| Compound | Space group | Case | Method | Remark | Result |
|---|---|---|---|---|---|
| tetragonal BaSrPt | No. 107 | - | LDA | doubtful | average Fermi velocity 2.956 10⁵ m/s |
| tetragonal SrMg2Lu | No. 123 | - | PBEsol | doubtful | average Fermi velocity 2.804 10⁵ m/s |
| tetragonal Ca2PdIn | No. 123 | - | PBEsol | doubtful | average Fermi velocity 6.829 10⁵ m/s |
| rhombohedral SrMgIrGa | No. 160 | - | r2SCAN | doubtful | average Fermi velocity 4.541 10⁵ m/s |
| trigonal ordered Ba0.5Ca0.5 | No. 164 | - | r²SCAN-L | doubtful | average Fermi velocity 2.403 10⁵ m/s |
| tetragonal AuInAg2 | No. 123 | - | MS2 | doubtful | average Fermi velocity 9.895 10⁵ m/s |
| cubic MgYPdRh | No. 216 | keeping the MgYPdAu lattice | WC | - | average Fermi velocity 4.692 10⁵ m/s |
| NiAs-type ScTe | P63/mmc | +3% uniaxial strain along [11-20] | TM | doubtful | average Fermi velocity 3.055 10⁵ m/s |
| orthorhombic RuPt3 | No. 47 | - | rSCAN | doubtful | average Fermi velocity 3.441 10⁵ m/s |
| CsCl-type ZrZn | - | - | PBEsol | doubtful | average Fermi velocity 2.858 10⁵ m/s; orientationally averaged unscreened plasma frequency 1.978 eV |
| cubic Co3Ni | No. 221 | at 6 GPa | PBEsol | doubtful | average Fermi velocity 2.942 10⁵ m/s |
| cubic RhPt3 | No. 221 | - | vdW-DF | doubtful | average Fermi velocity 2.780 10⁵ m/s |
| SrMgAuGa | R3m | - | LDA | doubtful | average Fermi velocity 4.708 10⁵ m/s |
| Si2Al | P4/mmm | on the lattice of Ga2Al | r2SCAN | doubtful | average Fermi velocity 11.29 10⁵ m/s |
| orthorhombic YRhC2 | No. 38 | - | r2SCAN | doubtful | average Fermi velocity 3.696 10⁵ m/s |
| trigonal In2NAs | No. 156 | biaxially strained by +3% in the (10-10) plane | rSCAN | doubtful | average Fermi velocity 3.956 10⁵ m/s |
| MgHfPdIn | F-43m | - | HSE06 | doubtful | average Fermi velocity 6.866 10⁵ m/s |
| tetragonal zirconium trialuminide | No. 123 | - | SCAN+rVV10 | doubtful | average Fermi velocity 4.525 10⁵ m/s |
| L12 PtPd3 | Pm-3m | -1% biaxial strain in the (001) plane | optB86b-vdW | doubtful | average Fermi velocity 2.550 10⁵ m/s |
| tetragonal NbAg | No. 129 | - | r2SCAN | doubtful | average Fermi velocity 5.257 10⁵ m/s |
| hcp iridium | - | - | WC | doubtful | average Fermi velocity 5.273 10⁵ m/s |
| L10 NiFe | P4/mmm | +1.5% uniaxial strain along [100] | r2SCAN | doubtful | average Fermi velocity 4.693 10⁵ m/s |
| MgGa2Ge | P4/mmm | - | WC | doubtful | average Fermi velocity 8.973 10⁵ m/s |
| tetragonal ordered Zr0.5Ti0.5Fe | No. 123 | - | HSE06 | doubtful | average Fermi velocity 5.706 10⁵ m/s |